DFT results

crystal  symmetry  system  theory  remark  result  experiment
Nb  Im-3m  (001) surface, 16.5 Å film  PBE  -  work function 3.56 eV  work function 4.02 eV (bcc, single crystal, (001) face)
ZrTa2C3(001) surface  Immm  4.8 Å thick  AM05  -  work function 4.07 eV  -
HfTiVN3  P3m1  -  PET-OMat-S (machine-learned potential)  -  c44 169.6 GPa; Voigt-Reuss-Hill Poisson ratio ν_VRH 0.258; v_L (polycrystal) 6.943 km s⁻¹; transverse sound velocity v_t of the polycrystalline aggregate 3.966 km s⁻¹; Debye temperature Θ_D from the average sound velocity 606.5 K  -
SnPtSe4  P-3m1  aluminum on the tin site (AlSn), site fraction 1/4  rev-vdW-DF2  -  near-Fermi-level density of states (DOS, window half-width ≈ 0.4 eV) 0.207 states/eV per atom  -
TaMoN  P4/nmm  P substituting for N, 1 in 8  LDA  doubtful: it includes the strain energy of another functional's geometry  energy of substitution 4.54 eV  -
AgAl3(010) surface  C2/m  8.9 Å thick  PW91  doubtful: it includes the strain energy of another functional's geometry  surface energy σ 0.78 J/m^2  -
niobium phosphide (NbP)  I41md  (110) slab, 8.2 Å thick  r2SCAN+rVV10  doubtful: it includes the strain energy of another functional's geometry  surface energy σ 2.49 J/m^2  -
hafnium titanate (HfTiO4)  P2/c  (001) slab, 5.1 Å thick  PBE  -  valence band maximum below the vacuum level 6.74 eV  -
tetradymite-type Sb2SeTe2  R-3m  sheet, 2L  PBEsol+D3(BJ)  -  E_vac − E_CBM 4.37 eV  -
Ga2AlAs3  Imm2  -  SevenNet-0 (machine-learned potential)  -  enthalpy of formation -0.40 eV atom⁻¹  -
NbWS2Se2  P3m1  P substituting for Se (next to 3 Nb), 1 in 8  r2SCAN+D3(BJ)  -  energy of substitution 1.66 eV  -
Ta3Ti  Cmmm  -  LDA  -  theoretical energy band gap 0.00 eV  -